{"compound": "FeCr5", "space_group": "No. 65", "method": "PBEsol", "lowest optical phonon at the zone centre (negative if imaginary) [cm⁻¹]": 129.3}
{"compound": "BiAs3Se6", "space_group": "P21/m", "system": "+0.75% biaxial strain in the (001) plane", "method": "r2SCAN", "electron effective mass [electron masses]": 0.23}
{"compound": "Ga3In4As4Sb3", "space_group": "R3m", "system": "at 2 GPa", "method": "r2SCAN", "volume [Å³ per atom]": 28}
{"compound": "Ni3Ta", "space_group": "No. 59", "system": "-1.5% (001) biaxial strain, out-of-plane dimension fixed", "method": "r2SCAN", "density of states within about 0.2 eV of the Fermi level [states/eV per atom]": 0.567, "energy relative to the unstrained cell [meV/atom]": 10.01, "mean in-plane stress, positive in tension [GPa]": -8.902}
{"compound": "Mn2TiTe6", "space_group": "No. 164", "method": "rev-vdW-DF2", "density [g/cm³]": 6.688, "mean distance to the nearest neighbour [Å]": 2.695, "lattice constant a [Å]": 3.775, "lattice constant c [Å]": 18.58, "mean distance from the Te site to its 3 nearest neighbours [Å]": 2.695}
{"compound": "CsCrSO6", "space_group": "P312", "method": "LAK", "magnetic moment [μB per atom]": 0.1}
{"compound": "RbZnInCl6", "space_group": "P312", "system": "on the lattice of CsZnInCl6", "method": "SevenNet-0 (machine-learned potential)", "elastic constant C44 [GPa]": 3.76, "Poisson's ratio (Hill average)": 0.330, "longitudinal speed of sound in a polycrystal [km/s]": 2.810, "transverse speed of sound in a polycrystal [km/s]": 1.415, "elastic Debye temperature [K]": 147.8}
{"compound": "C8O4Te2", "space_group": "No. 58", "method": "r2SCAN+D3(BJ)", "formation energy [eV per atom]": 0.0}
{"compound": "AlTi2N MAX phase", "method": "HSE06", "theoretical band gap [eV]": 0.0, "expt.": "band gap 0 eV (MAX phase, a metal, no gap)"}
{"compound": "Kr", "space_group": "No. 194", "method": "rVV10", "volume [Å³ per atom]": 42}
{"compound": "HfSe", "space_group": "No. 194", "method": "PBEsol", "formation energy [eV per atom]": -1.2}
{"compound": "tetragonal CHN", "space_group": "No. 107", "system": "at 4 GPa", "method": "optB86b-vdW", "volume [Å³ per atom]": 10}